Calculated properties

Sb2Se3 [Pnma], sheet, 1 layer | PBE+D3(BJ) (remark: doubtful) | directional harmonic mean hole mass ⟨1/m_h*⟩⁻¹: 0.569 m0
Hf₂ZrS₆ [P3̄1m], two-dimensional (2D) nanosheet, 1 layer | LDA | theoretical direct band gap: 1.598 eV
Ga₂AlSb₃ [Imm2], (010) surface plane, 6.5 Å film | PET-MAD-S 1.6 (machine-learned potential) | surface energy per unit area: 0.57 J m-2
MgCdZn₂Te₄ [Cm], (010) surface plane, 8.8 Å film | PBE0@PBE | CBM depth below vacuum: 2.90 eV
Pb₅S₃Te₂ [R3̄m] | MACE-MPA-0 (machine-learned potential) | volume: 30.4 Å3/atom
W₂MoCrN₄ [P3̄m1] | PBEsol (remark: doubtful) | formation energy from the elements: -0.58 eV/atom
antifluorite K₂Se | r2SCAN | polycrystalline P-wave velocity: 3.571 km/s | transverse sound velocity v_t of the polycrystalline aggregate: 1.939 km/s | Debye temperature derived from elastic moduli: 191.9 K
wurtzite CdTe [P63mc], neutral Cd vacancy, 36-atom cell, Cd-rich | PBEsol | E_f: 2.47 eV
NbW₂CN₂ [C2] | PET-OMAD-S (machine-learned potential) | volume: 10.3 Å3/atom
In₃Al₃As₅Sb [Cm], Sb_In⁰ center (site 2 of 3), 36-atom cell, from the pure elements | MACE-MPA-0 (machine-learned potential) | E_f: 1.13 eV
zinc blende GaN, (110) surface plane, 7.9 Å film | LDA | VBM depth below vacuum: 6.12 eV; vs experiment: GaN (P63mc): ionisation energy = 7.5 eV (p-type; sum of electron affinity and band gap)
CoPtSi₄ [R3̄m], (112̄0) surface plane, 7.8 Å film | PET-OMat-S (machine-learned potential) | surface energy per unit area: 1.29 J m-2
Mg2SnSiN4 [Pc] | PBEsol | volume: 12.2 Å3/atom
Si₃Se₂O₄ [C2], Sb_Si center (4-fold site), 1 in 9 | PBE (remark: doubtful) | total spin magnetic moment of the cell: 0.333 Bohr magnetons | largest atomic spin magnetic moment: 0.066 Bohr magnetons
CoFe [Cmmm], (100) surface plane, 8.4 Å film | PBEsol | mean nearest-neighbor separation: 2.362 Å | film thickness measured between the outermost atomic centers: 6.905 Å | shortest interatomic contact: 2.333 Å
CdCrSe2 [R3m] | WC (remark: doubtful: it includes the strain energy of another functional's geometry) | formation energy from the elements: -0.30 eV/atom
BiSb₃Te₆, V_Te⁰ center (site 1 of 6) in a sheet, 20-atom cell | HSE06@PBE (remark: doubtful) | CBM depth below vacuum: 4.14 eV
Si-I, (001) surface plane, 13.6 Å film, hydrogen-capped | LDA | theoretical direct band gap: 0.958 eV; vs experiment: bulk Si (Fd-3m): smallest direct gap = 3.3 eV (approximate direct optical transition threshold)
LiAlO2 [Pna21], Cd substituting for Li, 1 in 8 | PBEsol | unit cell dimension a: 5.327 Å | length of lattice vector b: 6.402 Å | unit-cell edge length c: 5.001 Å | average distance from the dopant site to its 4 nearest neighbors: 2.294 Å | atomic volume change ΔΩ/Ω_0: 5.307 %
CoRu [Cmcm] | LDA | electronic DOS in a window of about ±0.2 eV centered on the Fermi energy: 1.267 states/eV per atom | ⟨v_F⟩: 2.575 10⁵ m/s
NiBr₂, S_Br center in a sheet, 1 in 24 | LDA (remark: doubtful: it includes the strain energy of another functional's geometry) | substitution energy: 1.04 eV
MgVAs₂ [P6₃/mmc], Ga_Mg center, 1 in 8 | PBE | substitution energy: 1.06 eV
CuInF₄ [C2/m] | PET-MAD-S 1.6 (machine-learned potential) | volume: 14.1 Å3/atom
SnSi4C5 [R3m], neutral Si-on-C antisite (site 2 of 5), 40-atom cell, from the pure elements | SevenNet-0 (machine-learned potential) | E_f: 2.23 eV